DFT results

A neutral V interstitial in V2CrGaO6 (R3) (40-atom cell) was studied in r²SCAN, where its net spin moment of the cell equals 9 μB and its largest spin moment on one atom equals 2.376 μB.

Within r²SCAN, a V_O (q = 0) center in monoclinic Cs₂UO₂Cl₄ (C2/m) (calculated in a cell of 36 atoms) is found to have a net spin moment of the cell of 2 μB and a largest spin moment on one atom of 1.605 μB.

A Ni_Hf center in Th3P4-type Hf₃N₄ (1 in every 12 substituted) was studied in r²SCAN (remark: doubtful: the moment doesn't fit the electron count, so bands are partly filled on this k-mesh), where its net spin moment of the cell equals 1.117 μB and its largest spin moment on one atom equals 1.006 μB.

A Hᵢ (q = 0) center in trigonal KAgZrF₆ (P312) (calculated in a cell of 27 atoms) was studied in optB86b-vdW, where its net spin moment of the cell equals 1 μB and its largest spin moment on one atom equals 0.255 μB.

A V_O (q = 0) center (next to 2 Hf and 1 Ir) in orthorhombic Hf₂WIrO₈ (Cmmm) (calculated in a cell of 24 atoms) was studied in r²SCAN (remark: doubtful), where its net spin moment of the cell equals 2 μB.

A Na_Ga center in delafossite CuGaO₂ (25% Na doping) was studied in r2SCAN+D4, where its net spin moment of the cell equals 2 μB and its largest spin moment on one atom equals 0.339 μB.

Within LAK, a Zn_Sn center in rutile SnO₂ (1 in every 8 substituted) is found to have a net spin moment of the cell of 1.969 μB and a largest spin moment on one atom of 0.249 μB.

Within Hartree-Fock, a N_O center (next to 1 Sn) in monoclinic CaSnO₃ (P2₁/c) (1 in every 24 substituted) is found to have a net spin moment of the cell of 1 μB and a largest spin moment on one atom of 0.813 μB.

Within HSE, a Znᵢ (q = 0) center in orthorhombic CsCdZn₃As₃ (Pmm2) (calculated in a cell of 32 atoms) (remark: doubtful) is found to have a net spin moment of the cell of 0.500 μB and a largest spin moment on one atom of 0.141 μB.

A Ga_Sn center in monoclinic ordered Sn₀.₅Ge₀.₅SSe (P2₁/m) (1 in every 4 substituted) was studied in optB86b-vdW (remark: doubtful: the moment doesn't fit the electron count, so bands are partly filled on this k-mesh), where its net spin moment of the cell equals 0.778 μB and its largest spin moment on one atom equals 0.135 μB.

Within GGA-PBEsol, a Vac_Sc (q = 0) center in scheelite-type ScVO₄ (calculated in a cell of 24 atoms) is found to have a net spin moment of the cell of 3 μB and a largest spin moment on one atom of 0.359 μB.

Within GGA-PBEsol, a V_Zr (q = 0) center in monoclinic Mg₂ZrO₄ (C2/m) (calculated in a cell of 42 atoms) is found to have a net spin moment of the cell of 3.99 μB and a largest spin moment on one atom of 0.679 μB.

Within rSCAN, a Si_B center in cubic CsB₃H₃ (Fm3̄m) (1 in every 24 substituted) is found to have a net spin moment of the cell of 1 μB and a largest spin moment on one atom of 0.084 μB.

Within OFR2, Bi substituting for Se (next to 3 Mo) in NbMoS3Se (Cm) (1 in 6) (remark: doubtful) is found to have a net spin moment of the cell of 0.154 μB.

Within r2SCAN+D3(BJ)-ATM, a neutral Al-on-As antisite in In3AlP2As2 (C2) (32-atom cell) (remark: doubtful: the moment doesn't fit the electron count, so bands are partly filled on this k-mesh) is found to have a net spin moment of the cell of 0.667 μB and a largest spin moment on one atom of 0.114 μB.

La substituting for Ca in CaMnC2O6 (R-3) (1 in 4) was studied in r²SCAN, where its net spin moment of the cell equals 19 μB and its largest spin moment on one atom equals 4.504 μB.